compound, symmetry, system, method, remark, result
Bi2LaGaO6, R3, -, HSE06+BSE, -, reflectance R at λ = 589 nm 19.02 %; 589 nm refractive index 2.547
tetragonal Ag2Au2Ga, #127, -3% strain applied along the [110] axis, TASK, -, reflectance R at λ = 589 nm 85.15 %; 589 nm refractive index 0.857; extinction coefficient at 589 nm 4.431; 193 nm refractive index 1.124; extinction coefficient at 193 nm 1.452
orthorhombic MoS8Ti2W, #25, -, rev-vdW-DF2, -, reflectance R at λ = 589 nm 33.95 %; 589 nm refractive index 3.670; 193 nm refractive index 1.436; extinction coefficient at 193 nm 1.969
hexagonal Ge4NdRh6, #187, at 16 GPa, LAK, -, reflectance R at λ = 589 nm 52.44 %; 193 nm refractive index 1.843; extinction coefficient at 193 nm 1.963
CaAuBi, P63mc, "+3% biaxial strain in the (0001) plane, other dimensions held", PBEsol, -, reflectance R at λ = 589 nm 56.25 %; 589 nm refractive index 4.554; extinction coefficient at 589 nm 3.285; 193 nm refractive index 0.938; extinction coefficient at 193 nm 1.915
monoclinic C3Lu2Mo2, #12, biaxially strained by -0.75% in the (001) plane, r²SCAN, -, reflectance R at λ = 589 nm 44.70 %; 589 nm refractive index 3.221; extinction coefficient at 589 nm 2.341; 193 nm refractive index 2.120; extinction coefficient at 193 nm 2.038
Cd2HgSSe2, P-3m1, -, r²SCAN+rVV10, -, reflectance R at λ = 589 nm 32.79 %; 589 nm refractive index 3.592; extinction coefficient at 589 nm 0.539; 193 nm refractive index 1.356; extinction coefficient at 193 nm 1.835
HgSnSe, P21/m, on the lattice of HgGeSe, r²SCAN, -, reflectance R at λ = 589 nm 55.60 %; 589 nm refractive index 4.000; extinction coefficient at 589 nm 3.323; 193 nm refractive index 0.853; extinction coefficient at 193 nm 1.625
trigonal CoCu5In4, #156, -, r²SCAN, -, reflectance R at λ = 589 nm 81.64 %; 589 nm refractive index 1.469; extinction coefficient at 589 nm 5.091; 193 nm refractive index 0.551; extinction coefficient at 193 nm 1.841
orthorhombic CoCu2O3, #59, -, PBEsol, doubtful, reflectance R at λ = 589 nm 37.58 %; 589 nm refractive index 2.152; extinction coefficient at 589 nm 1.964; 193 nm refractive index 1.810; extinction coefficient at 193 nm 1.236
trigonal Bi2N2O2Si, #164, -, evGW0@r²SCAN, -, reflectance R at λ = 589 nm 25.21 %; 589 nm refractive index 3.016; extinction coefficient at 589 nm 0.050; 193 nm refractive index 2.077; extinction coefficient at 193 nm 1.653
cubic O2Zn, #205, "uniaxial [110] strain of +3%, laterally clamped", r²SCAN, -, reflectance R at λ = 589 nm 11.19 %; 589 nm refractive index 2.005; extinction coefficient at 589 nm 0.000; 193 nm refractive index 2.489; extinction coefficient at 193 nm 0.392
full-Heusler PbPd2Sc, -, -, r²SCAN, -, reflectance R at λ = 589 nm 46.35 %; 589 nm refractive index 1.966; extinction coefficient at 589 nm 2.421; 193 nm refractive index 1.430; extinction coefficient at 193 nm 2.454
tetragonal Cd2GeO4, #139, lattice parameters set to Pb2GeO4 values, BEEF-vdW, -, reflectance R at λ = 589 nm 21.55 %; 589 nm refractive index 2.504; extinction coefficient at 589 nm 0.700; 193 nm refractive index 1.923; extinction coefficient at 193 nm 1.094
SrMgSn2Se4, Cmmm, +3% biaxial strain in the (100) plane, PBEsol, -, reflectance R at λ = 589 nm 52.76 %; 193 nm refractive index 1.472; extinction coefficient at 193 nm 1.915
tetragonal La2O5Se2Sn2, #139, -, PBEsol, -, reflectance R at λ = 589 nm 23.63 %; 589 nm refractive index 2.769; extinction coefficient at 589 nm 0.546; 193 nm refractive index 2.115; extinction coefficient at 193 nm 1.811
tetragonal Ag4Mg5Tl, #123, "+4.5% (001) biaxial strain, out-of-plane dimension fixed", PBEsol, -, reflectance R at λ = 589 nm 82.11 %; 589 nm refractive index 1.081; extinction coefficient at 589 nm 4.455; 193 nm refractive index 0.504; extinction coefficient at 193 nm 1.242
tetragonal CrPbRh2, #139, biaxially strained by +2% in the (001) plane, TM, -, reflectance R at λ = 589 nm 62.72 %; 589 nm refractive index 3.350; extinction coefficient at 589 nm 4.126; 193 nm refractive index 1.665; extinction coefficient at 193 nm 2.053
cubic Nb3Ru, #223, -, TASK, -, reflectance R at λ = 589 nm 64.59 %; 589 nm refractive index 4.272; extinction coefficient at 589 nm 4.524; 193 nm refractive index 1.393; extinction coefficient at 193 nm 2.869
hexagonal Au5W, #189, biaxially strained by +1.2% in the (0001) plane, PBEsol, -, reflectance R at λ = 589 nm 49.61 %; 589 nm refractive index 3.696; extinction coefficient at 589 nm 2.700; 193 nm refractive index 1.210; extinction coefficient at 193 nm 2.009
trigonal C4HfSi2Ta, #156, -, PBEsol, -, reflectance R at λ = 589 nm 33.99 %; 589 nm refractive index 3.268; extinction coefficient at 589 nm 1.260; 193 nm refractive index 2.338; extinction coefficient at 193 nm 2.327
orthorhombic CdHg3MgSe5, #44, at 3 GPa, HSE06, -, reflectance R at λ = 589 nm 23.46 %; 589 nm refractive index 2.797; 193 nm refractive index 2.336; extinction coefficient at 193 nm 1.505
Mo2FeB2, P4/mbm, +0.8% biaxial strain in the (110) plane, PBEsol, -, reflectance R at λ = 589 nm 58.26 %; 589 nm refractive index 3.709; extinction coefficient at 589 nm 3.656; 193 nm refractive index 1.724; extinction coefficient at 193 nm 2.728
TiRuAl3, P3m1, -, MS-PBEl, -, reflectance R at λ = 589 nm 49.66 %; 589 nm refractive index 3.355; extinction coefficient at 589 nm 2.773; 193 nm refractive index 1.517; extinction coefficient at 193 nm 2.466